Computed values

At the RPBE//rev-vdW-DF2 level, HCHO adsorbed on Ru(0001) precovered with 11.8 F per nm² (1.02 nm² cell) (remark: the same calculation in rev-vdW-DF2 missed its lab check on clean surfaces) shows a binding energy to the surface (negative if bound) of -0.43 eV and an adsorption energy relative to that on the clean surface (positive = destabilized) of 0.16 eV.
According to PW6B95-D3(BJ)//ωB97X-D3(BJ), VCl4 + SiF2 → V(SiClF2)Cl3 (insertion, gas phase) (remark: the same calculation in ωB97M-V missed its lab check on activation energies) has an enthalpy of the doublet transition state relative to the separated reactants at 298 K of -7.3 kJ/mol.
According to HISS, Si on Al's site near the interface of amorphous Al2O3 on amorphous SiO2 (4.9 Å into the amorphous Al2O3 from interface 2, at a site bonded to 5 O) (remark: one site in one model; includes a wider rearrangement of the stack; not converged with the cell's size; the same calculation in HSE06 missed its lab check) has an effective correlation energy U for defect charge q = 0 of -0.76 eV.
At the DFT-HSE06 level, Ag_{Si} in beta-SiC (3C polytype, charge +1, spin 1, about C3v symmetry, nucleus: Si with 4 C at 1.88 to 1.89 Å, 1.88 Å from the atom with the most spin, mean of 3 alike) shows a Voronoi atomic spin population ρ of 0.003 electrons, a net s-electron spin within the atom's projector augmented-wave sphere of -0.002 electrons, an atomic p spin population ρp (PAW sphere) of -0.005 electrons and a Nd↑ − Nd↓ in the atom's PAW sphere of 0.007 electrons.
At the DFT-PBEsol level, randomly distributed W_Ni substitutional defects in NiSi in Pnma, No. 62 (defect-to-lattice-site ratio 3.1:100, corresponding to 6% of the nickel positions) shows a typical dNN(W–W) of 4.18 Å, a typical dNN(W→Ni) of 2.68 Å, a typical dNN(W→Si) of 2.39 Å, a typical dNN(Ni–Ni) of 2.64 Å, a typical dNN(Ni→Si) of 2.27 Å and a typical dNN(Si–Si) of 2.63 Å.
According to DD-r2SCAN, the Hf_{Al}–Si_{Al} complex in AlN (most stable configuration of each charge state) (remark: not checked against measurements) has a charge-state -1 relaxation volume, Fermi level pinned to the valence band edge of 12.3 Å3, a V_rel (q = -1, EF = CBM) of 5.2 Å3, a change in formation energy per unit tensile biaxial strain in the (001) plane for charge state -1 with the Fermi level at the valence band maximum of -305 meV/%, a strain sensitivity of the defect formation energy under [100] uniaxial tensile stress, signed minimum over orientations (q = -1, Fermi level at VBM) of -117 meV/% and a max. dE_f/dε over orientations (uniaxial stress ∥ [100], tensile ε > 0, q = -1, EF = E_VBM) of -104 meV/%.
At the RPBE on r2SCAN geometries level, amorphous Ru80P20 with one added Pt atom (atom relaxed after insertion at the largest voids, unweighted mean over sites) (remark: the same calculation in r2SCAN missed its lab check; a learned potential made the glass; single hops understate the barrier to diffusion) shows a lowest barrier for a single hop of 1.21 eV.
According to DFT-r2SCAN, an Si₂=N• dangling bond with added H near the polar-face Si3N4/Al0.25Ga0.75N interface (3.4 Å into amorphous Si3N4 from interface 2 (N face, (000-1), of Al0.25Ga0.75N)) (remark: one site in one model; a lower structure may be missing; not checked against measurements) has a ΔE_rxn for passivation at EF = (EC + EV)/2 of Al0.25Ga0.75N (molecular H2 reservoir, negative = exothermic) of -1.93 eV.